Within r2SCAN+U, Pt$_3$CoO$_6$ (Cmmm) is found to have a calculated band gap of 0.52 eV.
Within DFT-HSE06, MoCaON$_2$ (P1) is found to have a calculated band gap of 1.74 eV.